According to r2SCAN meta-GGA, fluorite-type MnF2 has a magnetic moment of 0.00 Bohr magnetons per atom. According to r2SCAN+rVV10, CsZr12Si12Te7Se5I in Amm2 has a weighted surface energy γ̄ (Wulff shape) of 0.40 J m⁻², a dominant facet family's share of the equilibrium crystal shape (ECS) area of 79 %, a Wulff shape flatness of 7.57, an elongation of the equilibrium crystal shape of 1.01, a Wadell sphericity of the Wulff polyhedron of 0.51 and an energy of formation of a 5 nm nanocrystal of -0.938 eV/atom. At the r2SCAN meta-GGA level, the (011) surface of La11AgTa4O28 in P2/m (remark: may be polar) shows a surface energy γ of 0.94 J m⁻². According to r2SCAN meta-GGA, Mn3Ni5 in Cmmm has an rms group velocity of electrons at the Fermi energy of 3.03 10⁵ m/s, a Drude plasma frequency for E ∥ a of 3.29 eV, a plasma frequency along the b axis of 3.74 eV and a plasma frequency along the c axis of 3.79 eV.